DFT results

SOGGA gives In₂CO in I4̄2d, tetragonal a density of states within about 0.2 eV of the Fermi energy of 0.119 states/eV per atom.
r2SCAN+rVV10 gives TiSTe in P6₃mc, hexagonal an average volume per atom of 23.6 Å³/atom.
MS1 gives CdSnF6 in Fm-3m an E_form of -2.35 eV per atom.
PET-OMat-S+D3(BJ) (machine-learned potential) predicts that BeHgZn₃S₅ in R3m, rhombohedral has a bulk elastic modulus of 74 GPa.
PET-OMat-S (machine-learned potential) gives BeHg₄SSe₄ in R3m, rhombohedral a lowest Γ-point phonon frequency excluding acoustic modes (imaginary reported as negative) of 18.03 cm-1.
DFT-PBEsol gives Cd₃HgSn₄S₄ in Cm, monoclinic (+2% uniaxial strain along [001], other dimensions held) a density of states within about 0.4 eV of the Fermi energy of 0.236 states/eV per atom, an energy relative to the unstrained structure of 1.704 meV per atom and an applied uniaxial stress (σ > 0 for tension) of 1.046 GPa.
DFT-PBEsol predicts that Mo₃WO₁₂ in Cm, monoclinic (-1.2% biaxial strain in the (001) plane) has a calculated minimum direct band gap of 0.860 eV.
DFT-PBEsol gives Hf₂VSi₂Ge in Cmmm, orthorhombic an E_form of -0.41 eV per atom.
DFT-PBEsol predicts that LiIn3P2Se2 in P-4m2 has an elastic Debye temperature θD of 237.4 K.
SevenNet-0 (machine-learned potential) gives Sc₃Ni₆ZnIn₂ in Immm, orthorhombic an E_form of -0.47 eV per atom.
r2SCAN+D3(BJ)-ATM predicts that AgIrS₂ in P3̄m1, trigonal has an electron effective mass of 0.28 m_e.
PET-MAD-S 1.6 (machine-learned potential) gives Ti₄In₃ in P6/mmm, hexagonal a second-order elastic constant C44 of 90.22 GPa, a νH of 0.195, a polycrystalline P-wave velocity of 5.638 km/s, a polycrystalline transverse sound velocity of 3.470 km/s and an elastic Debye temperature θD of 428.9 K.